Benchmark for B13P2 (R-3m)

Density
- calculated, r2SCAN meta-GGA: 2.497 g/cm³
- expt.: 2.75 g/cm³ (X-ray)

Lattice constant c
- calculated, r2SCAN meta-GGA: 12.65 Å
- expt.: 11.85 Å (B4C type, rhombohedral, hexagonal axes)

Lattice constant a
- calculated, r2SCAN meta-GGA: 6.072 Å
- expt.: 5.984 Å (B4C type, rhombohedral, hexagonal axes)